{"formula": "Ga2Se2S", "sg": "Cc", "case": "at 300 K", "xc": "r²SCAN", "cubic forces at classical thermal displacements percent of harmonic": 18, "four phonon percent of heat carrying phonons scattering": 11, "tunnelling percent of conductivity": 1}
{"formula": "CdZn3Se4", "sg": "Amm2", "xc": "r²SCAN and r²SCAN+rVV10", "static dielectric constant": 10}
{"formula": "Na5Tb4Si4O16F", "sg": "I-4", "case": "temp. 300 K", "xc": "r²SCAN", "frequency below which heat is carried (50%) [cm-1]": 52, "frequency below which heat is carried (90%) [cm-1]": 207}
{"formula": "θ-CuAl2", "sg": "I4/mcm", "xc": "r²SCAN", "rms displacement along one axis at 298 K (Cu) [Å]": 0.079, "rms displacement along one axis at 298 K (Al) [Å]": 0.093}
{"formula": "Sr6MnN5", "sg": "P63/mcm", "xc": "r²SCAN", "rms displacement along one axis at 298 K (Sr) [Å]": 0.097, "rms displacement along one axis at 298 K (Mn) [Å]": 0.077, "rms displacement along one axis at 298 K (N) [Å]": 0.102}
{"formula": "molybdenum trichloride oxide", "sg": "P21/c", "xc": "r²SCAN+U+rVV10", "mean phonon frequency (Mo) [cm-1]": 214, "mean phonon frequency (O) [cm-1]": 431, "mean phonon frequency (Cl) [cm-1]": 193}
{"formula": "rock-salt aluminium nitride", "case": "free holes", "xc": "r²SCAN+SOC", "Seebeck coefficient at 600 K (doping 1e+18 per cm³) [μV/K]": 729, "Seebeck coefficient at 600 K (doping 1e+19 per cm³) [μV/K]": 531, "Seebeck coefficient at 600 K (doping 1e+20 per cm³) [μV/K]": 335, "Seebeck coefficient at 600 K (doping 1e+21 per cm³) [μV/K]": 152}
{"formula": "NaPrO2", "sg": "I41/amd", "xc": "r²SCAN", "rms displacement at 298 K (Na, c) [Å]": 0.222, "rms displacement at 298 K (Na, perpendicular to c) [Å]": 0.095, "rms displacement at 298 K (Pr, c) [Å]": 0.076, "rms displacement at 298 K (Pr, perpendicular to c) [Å]": 0.071, "rms displacement at 298 K (O, c) [Å]": 0.099, "rms displacement at 298 K (O, perpendicular to c) [Å]": 0.087}